{"compound": "Cu", "space_group": "Fm-3m", "system": "free-standing 0.76 nm thick (110) film, 6 atomic layers, with 5.5 H atoms/nm² adsorbed in an ordered layer on the top face", "method": "RPBE on rescaled r²SCAN geometries", "remark": "not checked against measurements", "E_ads per H atom (vs. ½ H2, negative = exothermic, ZPE excluded) [eV]": -0.06}
{"compound": "nickel monosilicide (NiSi)", "space_group": "Pnma", "system": "freestanding (010) thin film (t = 1.84 nm), 11 layers of atoms, upper face decorated with ordered hydrogen adatoms at an areal density of 3.5 nm⁻²", "method": "PBEsol on rescaled r²SCAN geometries", "remark": "not checked against measurements", "E_ads per H atom (vs. ½ H2, negative = exothermic, ZPE excluded) [eV]": -0.48}
{"compound": "nickel disilicide (NiSi2)", "space_group": "Fm-3m", "system": "freestanding (111) thin film (t = 1.24 nm), 12-atomic-layer slab, Si-terminated on both sides, unrelaxed spacing of 0.78 Å to the subsurface Ni layer, ordered H adlayer of 8 atoms/nm² on the top surface", "method": "PBEsol on rescaled r²SCAN geometries", "remark": "not checked against measurements", "E_ads per H atom (vs. ½ H2, negative = exothermic, ZPE excluded) [eV]": -0.31}
{"compound": "MoP", "space_group": "P-6m2", "system": "free-standing 1.12 nm thick (10-10) film, 8 atomic layers, unlike faces with the top one P-terminated, with 9.7 H atoms/nm² adsorbed in an ordered layer on the top face", "method": "r2SCAN", "remark": "not checked against measurements", "E_ads per H atom (vs. ½ H2, negative = exothermic, ZPE excluded) [eV]": -0.34}
{"compound": "MoSi2", "space_group": "I4/mmm", "system": "free-standing 1.13 nm thick (110) film, 5 atomic layers, with 5.6 H atoms/nm² adsorbed in an ordered layer on the top face", "method": "PBEsol on rescaled r²SCAN geometries", "remark": "not checked against measurements", "E_ads per H atom (vs. ½ H2, negative = exothermic, ZPE excluded) [eV]": -0.36}
{"compound": "nickel monoaluminide (NiAl)", "space_group": "Pm-3m", "system": "freestanding (111) thin film (t = 1.07 nm), 13 atomic planes, Al termination on each side, ordered H adsorption on the top surface at 7.1 atoms nm⁻²", "method": "PBEsol on rescaled r²SCAN geometries", "remark": "not checked against measurements", "E_ads per H atom (vs. ½ H2, negative = exothermic, ZPE excluded) [eV]": -0.33}
{"compound": "rhodium aluminide (RhAl)", "space_group": "Pm-3m", "system": "freestanding (110) thin film (t = 0.63 nm), 3 layers of atoms, upper face decorated with ordered hydrogen adatoms at an areal density of 8 nm⁻²", "method": "r2SCAN", "remark": "not checked against measurements", "E_ads per H atom (vs. ½ H2, negative = exothermic, ZPE excluded) [eV]": -0.47}
{"compound": "scandium trialuminide (Al3Sc)", "space_group": "Pm-3m", "system": "freestanding (100) thin film (t = 1.02 nm), 5 atomic planes, Al termination on each side, ordered H adsorption on the top surface at 6 atoms nm⁻²", "method": "r2SCAN", "remark": "not checked against measurements", "E_ads per H atom (vs. ½ H2, negative = exothermic, ZPE excluded) [eV]": -0.02}